DFT results

RPBE//rev-vdW-DF2 gives bromine-assisted abstraction NH₃* + Br* → NH₂* + HBr* on Mo(321) precovered with 6.3 Br per nm² (cell cross-section 1.11 nm^2) (remark: the layer rearranges into a higher form than its reference, and a lower one may exist) an activation barrier from reactants adsorbed at infinite separation of 1.73 eV.